Computed values

According to DFT-PBE, monoclinic N2OSiTi (Cc) has an average bond length from Ti to its 4 closest atoms of 1.898 Å.

At the DFT-PBEsol level, orthorhombic HfO8Ti2Zr (Amm2) shows an average bond length from Ti to its 4 closest atoms of 1.955 Å.

According to DFT-PBEsol, monoclinic GeN2OTi (P2_1) has an average bond length from Ti to its 4 closest atoms of 1.882 Å.

At the DFT-PBEsol level, triclinic GeN4O2Si2Ti (P1) shows an average bond length from Ti to its 4 closest atoms of 1.878 Å.